Simulation summary

Compound	System	Method	Remark	Principal value of A(⁵⁵Mn) with the smallest absolute value [MHz]	Principal value of A(⁵⁵Mn) with the second-largest magnitude [MHz]	Largest-magnitude principal value of the ⁵⁵Mn hyperfine tensor [MHz]	Core-polarisation part of the ⁵⁵Mn Fermi contact term [MHz]
GaN	pair made of a Mn-for-Ga substitution and an In-for-Ga substitution, charge +2, spin 1, about C1 symmetry, nucleus: Mn with 4 N at 1.78 to 1.82 Å, part of the defect and with the most spin	HSE06	transition-metal guests' couplings missed their lab check; the orbital term is left out, and may be large	-66.7	-71.0	-75.1	-274